First-principles data

YCoNi (space group Imma) by r2SCAN => formation energy -0.21 eV atom⁻¹
PtMg4 (space group Pbam) by r2SCAN => formation energy -0.40 eV atom⁻¹
Cu2V2Ca3P4 (space group P-3m1) by r2SCAN => formation energy -0.98 eV atom⁻¹
GaMg2Ba (space group P4/nmm) by r2SCAN => formation energy -0.22 eV atom⁻¹
NbSe2IBr (space group P-1) by r2SCAN+rVV10 => formation energy -0.79 eV atom⁻¹
Sc4Bi2SbTe (space group P2/m) by r2SCAN+rVV10 => formation energy -1.06 eV atom⁻¹
Zn7Pd2Y3 (space group R-3m) by r2SCAN => formation energy -0.49 eV atom⁻¹
TcMo2Se4 (space group P-1) by r2SCAN => formation energy -0.67 eV atom⁻¹
IrRuYbBa3O9 (space group P63mc) by r2SCAN => formation energy -2.38 eV atom⁻¹
Zn2Rh4TiGe (space group P4/mmm) by r2SCAN => formation energy -0.71 eV atom⁻¹
Mn4Co8Al3Ge (space group R-3m) by r2SCAN => formation energy -0.34 eV atom⁻¹
Ti5ZrN6 (space group C2/m) by r2SCAN => formation energy -1.91 eV atom⁻¹
Sc2RuAl (space group Fm-3m) by r2SCAN => formation energy -0.56 eV atom⁻¹
ordered Ca2Mg0.5Zn0.5 (space group P4/mmm) by r2SCAN => formation energy -0.10 eV atom⁻¹
Y2ScSi2 (space group P4/mbm) by r2SCAN => formation energy -0.83 eV atom⁻¹
Ir2ZrK3O9 (space group P63/mmc) by r2SCAN => formation energy -1.77 eV atom⁻¹
Au2PtY8 (space group C2/m) by r2SCAN => formation energy -0.60 eV atom⁻¹
MnK2Cl2F2 (space group I4/mmm) by r2SCAN+U => formation energy -2.55 eV atom⁻¹
CrTl3Se3 (space group P21/m) by r2SCAN+rVV10 => formation energy -0.58 eV atom⁻¹
ordered Hf0.5Ti0.5NiGe2 (space group P4mm) by r2SCAN => formation energy -0.47 eV atom⁻¹
SnYbLa2O6 (space group R-3) by r2SCAN => formation energy -3.07 eV atom⁻¹
LiGaS2O8 (space group C2/m) by r2SCAN => formation energy -1.73 eV atom⁻¹
SiH3I (space group P21/c) by r2SCAN+rVV10 => formation energy -0.12 eV atom⁻¹
BiZr2 (space group Cmcm) by r2SCAN => formation energy -0.36 eV atom⁻¹